Calculated properties

## orthorhombic Ti3SiC (Pnma, #62), (001) face, slab thickness = 17.6 Å
hybrid DFT (HSE06) results
average DOS within approximately ±0.2 eV of the Fermi level: 0.496 states/eV per atom

## FrRuF6 (R-3m)
DFT-PBEsol results
volume: 19.4 Å³/atom

## monoclinic Zn3AlAu2Sc3 (Cm, #8)
MACE-MPA-0 (machine-learned potential) results
Debye temperature from elastic constants: 286.8 K

## cubic Mo15Ta (Pm-3m, #221)
DFT-PBEsol results
average DOS within approximately ±0.4 eV of the Fermi level: 0.604 states/eV per atom

## tetragonal ZnNb2Hf2 (I4/mmm, #139), (110) face, slab thickness = 9.4 Å
vdW-DF-C09 results
remark: doubtful: it includes the strain energy of another functional's geometry
E_surf: 2.36 J/m2

## cubic Zn4Ni4Co4Zr3Hf (P-43m, #215)
PET-OMat-S (machine-learned potential) results
shear modulus (VRH average): 37.38 GPa
E_Hill: 103.2 GPa
highest Γ-point phonon frequency of the simulation cell: 226.1 cm-1
energy of mixing ΔE_mix (reference states: ZrCoNiZn and HfCoNiZn, both in space group F-43m): 0.243 meV atom⁻¹
polycrystalline Poisson's ratio ν (Hill average): 0.381

## monoclinic TaBa2N3 (C2/c, #15)
hybrid DFT (HSE06) results
calculated minimum vertical band gap: 3.032 eV

## cubic ZnNiRuSc (F-43m, #216)
HISS results
average DOS within approximately ±0.2 eV of the Fermi level: 0.370 states/eV per atom
average vF: 7.458 10⁵ m/s

## monoclinic Hg2Mg2SeS3 (Pm, #6)
DFT (r2SCAN) results
shear modulus (VRH average): 17.11 GPa
E_Hill: 46.60 GPa
energy of mixing ΔE_mix (reference states: MgHgSe2 and MgHgS2, both in space group Pmn21): 14.94 meV atom⁻¹
polycrystalline Poisson's ratio ν (Hill average): 0.362
aggregate compressional wave velocity VP: 3.913 km/s
polycrystalline transverse sound velocity: 1.821 km/s

## Na2AgSbCl6 (R3)
DFT-PBEsol results
calculated largest gap near EF: 2.139 eV
calculated energy gap between occupied and unoccupied states: 2.139 eV

## tetragonal AlLa5Se8 (I-4, #82), neutral missing Se atom (V_Se) (site 2 of 2), supercell size: 28 atoms
hybrid DFT (HSE06) results
calculated largest gap near EF: 0.559 eV
calculated energy gap between occupied and unoccupied states: 0.152 eV

## Ti5C4O (Immm), (001) surface, 7.6 Å film
DFT (LDA) results
average DOS within approximately ±0.2 eV of the Fermi level: 0.282 states/eV per atom

## trigonal BaSbAsO6 (P312, #149), (11-20) face, slab thickness = 7.7 Å
DFT (r2SCAN) results
valence band maximum below the vacuum level: 7.16 eV

## tetragonal Re2Zr13Te12 (I4, #79), pair in the middle configuration
r2SCAN+D3(BJ)-ATM+SOC results
remark: doubtful: it includes the strain energy of another functional's geometry
pair association energy (negative favors association): -0.045 eV

## orthorhombic Ti2ScN2 (Immm, #71)
DFT (r2SCAN) results
a-axis length: 3.119 Å
b: 4.130 Å
unit cell dimension c: 9.626 Å
ρ_calc: 4.518 g/cc
average nearest-neighbor distance: 2.109 Å
shortest interatomic distance d_min: 2.075 Å

## tetragonal Al3Cu4W (P4/mmm, #123), (110) face, slab thickness = 5.8 Å
PET-OMat-S (machine-learned potential) results
E_surf: 1.49 J/m2

## hexagonal Ti2ZrHf6 (P6/mmm, #191), (10-10) face, slab thickness = 4.2 Å
DFT-PBEsol results
electron work function: 3.61 eV

## rhombohedral SnIn2MgO6 (R3, #146)
DFT (r2SCAN) results
stiffness matrix element C44: 73.89 GPa
polycrystalline Poisson's ratio ν (Hill average): 0.296
aggregate compressional wave velocity VP: 6.411 km/s
polycrystalline transverse sound velocity: 3.448 km/s
Debye temperature from elastic constants: 500.8 K

## tetragonal Al4CuMo (P4/mmm, #123), (101) face, slab thickness = 6.7 Å
hybrid DFT (HSE06) results
remark: doubtful: it includes the strain energy of another functional's geometry
E_surf: 0.97 J/m2

## tetragonal Al4NiRh3 (P4/mmm, #123), neutral Rh-on-Al antisite (Rh_Al) (8-fold site), supercell size: 32 atoms
DFT-PBEsol results
average DOS within approximately ±0.4 eV of the Fermi level: 0.470 states/eV per atom

## hexagonal Ni12Ca2P7 (P-6, #174), Mg atom occupying a Ca lattice site (Mg_Ca) (15-fold site), substitution level 1/4
MS-B86bl results
average DOS within approximately ±0.4 eV of the Fermi level: 0.531 states/eV per atom

## rhombohedral PdCo4 (R-3m, #166), (10-11) face, slab thickness = 6.6 Å
hybrid DFT (HSE06) results
remark: doubtful: it includes the strain energy of another functional's geometry
E_surf: 1.53 J/m2

## rhombohedral PtIrTe6 (R-3, #148), Fe atom occupying an Ir lattice site (Fe_Ir), substitution level 1/4
PBEsol+DMFT results
max. long-lived d moment (PM state): 0.341 Bohr magnetons
instantaneous d-shell moment (maximum over sites): 1.703 Bohr magnetons

## orthorhombic NbMo2TiSe8 (Pmm2, #25)
DFT (LDA) results
average DOS within approximately ±0.4 eV of the Fermi level: 0.617 states/eV per atom

## Ti3In (Pm-3m), neutral Ti vacancy, 32-atom cell
DFT (r2SCAN) results
average outward displacement of the defect's nearest neighbors: -0.002 Å
maximum atomic displacement in the host lattice: 0.058 Å

## monoclinic GaIn2BAs4 (Pm, #6), N atom occupying an As lattice site (N_As) (site 7 of 8), substitution level 1/16
hybrid DFT (HSE06) results
calculated energy gap between occupied and unoccupied states: 0.056 eV

## monoclinic W8PbTa7 (C2/m, #12), distant dopant pair
DFT (r2SCAN) results
d_min(Pb–Pb): 5.379 Å

## ScFe4Ga (F-43m), Nb substituting for Sc, 1 in 4
DFT (r2SCAN) results
a-axis length: 6.871 Å
average distance from the dopant site to its 16 nearest neighbors: 2.865 Å
lattice volume change on a per-atom basis: -2.161 %

## GaAl7P8 (P-42m), Hg substituting for Al (site 2 of 4), 1 in 14
DFT (LDA) results
remark: doubtful: it includes the strain energy of another functional's geometry
substitutional energy: 2.09 eV

## Sr3MgO (Pm-3m), F substituting for O, 1 in 8
DFT (r2SCAN) results
a-axis length: 5.331 Å
average distance from the dopant site to its 6 nearest neighbors: 2.803 Å
lattice volume change on a per-atom basis: 1.456 %

## rock-salt InAs (Fm-3m)
HSE03 results
average DOS within approximately ±0.4 eV of the Fermi level: 0.512 states/eV per atom

## monoclinic AlGa4As3Sb2 (Cm, #8)
MACE-MPA-0+D3(BJ) (machine-learned potential) results
volume: 25.0 Å³/atom